DFT results

ordered Hf0.5Zr0.5O2 (Pc), pair made of La at the Zr position and Ga at the Hf position, polar orthorhombic phase, Hf and Zr in alternate (001) planes, charge -2, atom: Ga with 6 O at 1.88 to 2.44 Å, part of the defect | r2SCAN ΔSCF (remark: such values missed their lab check, which had only other elements) | core-level Ga 2p binding-energy shift (relative to Ga on Hf's site at charge -1) -0.20 eV | initial-state part of the Ga 2p shift (relative to Ga on Hf's site at charge -1) -0.21 eV | final-state (screening) part of the Ga 2p shift (relative to Ga on Hf's site at charge -1) 0.01 eV
monoclinic HfO2, pair made of Ti at the Hf position and C at the O position, charge -2, on the O site with 4 Hf at 2.14 to 2.25 Å, atom: C with 1 Ti at 1.91 Å and 3 Hf at 2.17 to 2.21 Å, part of the defect | DFT (r2SCAN) | Bader charge of C (ground state) -1.68 e
amorphous ternary oxide containing gallium and zinc in a mole ratio of 1 to 1, Ga atom (bonded to 4 O; to 5 O without the defect; 2.01 Å from the defect) at an O vacancy (charge +2; the missing O was bonded to 2 Ga and 1 Zn; nearest metals Ga at 2.0 Å, Ga at 2.4 Å, Zn at 2.7 Å, Ga at 3.5 Å and Ga at 3.7 Å) | DFT (r2SCAN) (remark: such values missed their lab check; a learned potential made the glass) | quadrupole coupling C_Q of ⁷¹Ga -39.2 MHz | field-gradient asymmetry η 0.53
Si(111), with one OH on each top Si atom, reaction O-H* + InMe3 → O-InMe2* + CH4 (first ligand exchange), cell area 1.15 nm² | rev-vdW-DF2//r2SCAN+rVV10 (remark: r2SCAN+rVV10 missed its lab check on barriers) | activation barrier (from the adsorbed state) 0.58 eV | transition-state energy (relative to the separated reactants) -0.15 eV | reverse barrier (from the adsorbed products) 1.50 eV | overall barrier (largest rise from any state to a later one, desorption included) 0.58 eV
rutile SnO2 (P42/mnm), C on O's site, net spin 0 μB at charge +6 and 1 μB at charge +5 | DD-r2SCAN (remark: it has rearranged away from the named sites; the same atoms are lower as another defect; one charge is never the lowest (negative U); an unsure charge correction) | mass-weighted displacement ΔQ between the charge states (+6/+5) 3.39 amu^½ Å | largest displacement of an atom between the charge states (+6/+5) 0.17 Å
CH4 adsorbed on GaN(0001), with three Cl for every four top Ga atoms, coverage 0.95 per nm², intact | HSE06-D3//r2SCAN+rVV10 (remark: not checked against measurements; the slab has an unscreened polarization field) | adsorption energy (negative if bound) -0.14 eV
Si(OSiH3)2(OH)-OH + HF2⁻ + NH4⁺ reaction (aqueous, Si-O cleavage, SiO2 cluster model), extra explicit H2O: 3, etchant: 1 mol/L, preassociated, mechanism: associative | LC-ωPBE-D3(BJ)/SMD//B3LYP-D4 (remark: this method missed its lab check) | Gibbs energy of the reactant complex relative to the separated reactants (25 °C) 11.0 kJ/mol | Gibbs energy of the first transition state relative to the separated reactants (Si-F forms, 25 °C) 53.2 kJ/mol | Gibbs energy of the first intermediate relative to the separated reactants (adduct, 25 °C) 39.1 kJ/mol | Gibbs energy of the second transition state relative to the separated reactants (H transfer, 25 °C) 58.6 kJ/mol | Gibbs energy of the second intermediate relative to the separated reactants (adduct, 25 °C) 30.4 kJ/mol | Gibbs energy of the third intermediate relative to the separated reactants (adduct, 25 °C) 36.2 kJ/mol
single gas-phase pair of neutral Ta and Pb atoms, lowest state identified, spin-unrestricted SCF | scalar-relativistic r2SCAN | net number of unpaired spins (1 Å apart) 1 | net number of unpaired spins (1.1 Å apart) 1 | net number of unpaired spins (1.2 Å apart) 3 | net number of unpaired spins (1.3 Å apart) 3 | net number of unpaired spins (1.4 Å apart) 3 | net number of unpaired spins (1.5 Å apart) 3
a single Pt adatom at a B step (with a triangular microfacet) of Au(111) | transition-state theory on PBEsol with r2SCAN+rVV10's prefactor (remark: the same calculation in r2SCAN+rVV10 missed its lab check on barriers; the adatom is metastable, as it's lower once it enters or rearranges the surface; the prefactor is assumed, and may be tenfold off) | rate per path of descending the step by exchange (25 °C) 1.3e+08 s⁻¹ | rate per path of descending the step by exchange (100 °C) 8.6e+08 s⁻¹ | rate per path of descending the step by exchange (250 °C) 7.4e+09 s⁻¹ | rate per path of descending the step by exchange (400 °C) 2.4e+10 s⁻¹
ZrN (Fm-3m), Nb hopping between interstitial positions | DFT (r2SCAN) (remark: not checked against measurements) | migration barrier (in all three dimensions) 1.22 eV | solution energy at the highest saddle (against bulk Nb) 11.46 eV
alpha-Al2O3, pair made of La at the Al position and F at the O position, charge 0, spin 1/2, about C1 symmetry, nucleus: O with 4 Al at 1.86 to 2.07 Å, 2.03 Å from the atom with the most spin | hybrid DFT (HSE06) (remark: this charge is never the stable one) | isotropic ¹⁷O hyperfine coupling a -103 MHz | axial ¹⁷O hyperfine coupling b (A∥ = a + 2b) -7.82 MHz | quadrupole coupling eQVzz/h of ¹⁷O 2.67 MHz | field-gradient asymmetry η 0.39 | net spin on the atom (in its Voronoi cell) 0.075 electrons | net s spin on the atom (in its PAW sphere) 0.011 electrons
W (Im-3m), V substituting for W at a ⟨100⟩ edge dislocation, dislocation with b = ⟨100⟩ lying along ⟨011⟩ in the (011) slip plane, defect–image distance 8.9 Å along the line | DFT (PBEsol) (remark: the same calculation in r2SCAN missed its lab check) | binding energy to the dislocation (positive if they attract) 0.65 eV
decomposition of *CCHCHC to *CHCHC and *C on O-modified Ru(0001) (O adatom coverage 9.8 nm⁻²), supercell area of 1.02 nm² | optB88-vdW//rev-vdW-DF2 (remark: not checked against measurements) | reaction energy (each species adsorbed separately) 1.49 eV
substitutional Pd on a top-layer Si site of the Mo/Si-terminated tetragonal MoSi2(110) surface | r2SCAN+rVV10 on rescaled rev-vdW-DF2 geometries (remark: the same calculation in rev-vdW-DF2 missed its lab check on pure metals) | substitution energy (Pd taken from solid Pd, Si returned to solid Si) -0.20 eV | segregation energy (from the like site 4.5 Å deep, negative if this site is favored) -2.80 eV
SiH adsorbed on the Si-terminated Mo3Si(110) surface precovered with 14.8 Si atoms/nm², supercell area of 1.35 nm² | RPBE//rev-vdW-DF2 (remark: the same calculation in rev-vdW-DF2 missed its lab check on clean surfaces; an adsorbed state may be short-lived; the layer has a lower arrangement that the search missed) | formation energy (against SiH4(g) and H2(g)) 0.34 eV | change in adsorption energy from the clean surface (positive if weaker) 0.72 eV
monoclinic ZrO2 (P2_1/c), pair made of N at the O position and Mg at the Zr position, charge 0, spin 1/2, on the O site with 3 Zr at a mean 2.09 Å, about C1 symmetry, nucleus: Zr with 7 O at 2.06 to 2.28 Å, 3.02 Å from the atom with the most spin | PBEsol on HSE06 geometries | quadrupole coupling eQVzz/h of ⁹¹Zr 34.0 MHz | net spin on the atom (in its Voronoi cell) 0.010 electrons
ZnSe, pair made of the Se vacancy and In at the Zn position, charge -1, atom: Se with 3 Zn at 2.44 to 2.45 Å and 1 In at 2.79 Å, 2.5 Å from the defect | PBEsol ΔSCF on r2SCAN geometries (remark: such values missed their lab check, which had only other elements) | core-level Se 3d binding-energy shift (relative to the perfect crystal) -0.53 eV
reaction 4 HfCpCl3(g) + 4 SiH2I2(g) → HfSi2(s) + 3 HfCl4(g) + 2 SiI4(g) + 10 C2H2(g) + 4 H2(g) | optB88-vdW//rev-vdW-DF2 (remark: this method missed its lab check, putting depositions too far uphill) | electronic reaction energy 24.26 eV | reaction free energy with each gas at 1 bar (200 °C) 15.44 eV | reaction free energy with each gas at 1 bar (300 °C) 13.83 eV | reaction free energy with each gas at 1 bar (400 °C) 12.21 eV
F-Ge(100) surface (2×1, 1 F on each dimer atom), etch step (*Ge)2(*GeF)GeF + Br2(g) → (*Ge)2GeBrF + *GeBrF (Br2 breaking the Ge-Ge dimer bond), cell area 1.28 nm² | HSE06-D3(BJ)//r2SCAN+rVV10 (remark: r2SCAN+rVV10 missed its lab check on barriers; a lower path may exist; a state is metallic, and so sensitive to the k-mesh; its electronic state is in doubt) | activation barrier (from the adsorbed state) 1.06 eV | transition-state energy (relative to the separated reactants) 0.77 eV | reverse barrier 3.56 eV | overall barrier (largest rise from any state to a later one) 1.06 eV
O-site vacancy in 1:2 In:Zn amorphous oxide (cation atomic ratio), 156-atom cell, configuration 5 | HSE06 (relaxed in HSE06) (remark: a learned potential made the glass; not checked against measurements; the RPA puts such levels lower in energy) | transition level below conduction band (+2/0, between each charge's most stable site) -0.36 eV
breakdown of Rh(CH2CHCH2)(CO)2* into Rh(CH2CHCH2)(CO)* and CO* on an Rh(111) surface carrying a preadsorbed H layer of 9.9 atoms per nm², supercell area of 1.01 nm² | rev-vdW-DF2 (remark: this method missed its lab check on clean surfaces' barriers) | activation barrier from the adsorbed reactant 0.17 eV | energy of the transition state relative to the gas-phase reactant -2.87 eV | energy of the transition state less that on the clean surface, both relative to the gas 0.14 eV
zinc-blende AlP, Li interstitial defect, dopant-favourable growth limit, μ_Li − μ_Li(elemental) = -0.73 eV | r2SCAN with HSE06 band edges + a hydrogenic model with r2SCAN's band mass (remark: a lower state may be missing; not checked against measurements) | formation energy with Fermi level at valence band top (charge 0) 1.18 eV
CaF2 (Fm-3m), pair made of the Ca vacancy and La at the Ca position, most favourable atomic arrangement for each defect charge | DD-r2SCAN (remark: not checked against measurements) | lowest principal value of the elastic dipole (positive if it expands the crystal) (charge -1, Fermi level at the valence band top) 11.2 eV | middle principal value of the elastic dipole (positive if it expands the crystal) (charge -1, Fermi level at the valence band top) 12.4 eV | highest principal value of the elastic dipole (positive if it expands the crystal) (charge -1, Fermi level at the valence band top) 13.7 eV
V_O with 2 N substituting for 2 adjacent O, near the amorphous SiO2/amorphous InGaZnO4 interface, a-InGaZnO4 side of interface 1, d = 3.3 Å | HISS (remark: one site in one model; the glass itself may hold the carrier; includes a wider rearrangement of the stack; an unsure charge correction; the same calculation in HSE06 missed its lab check) | transition level above valence band of amorphous InGaZnO4 (+5/0) 2.72 eV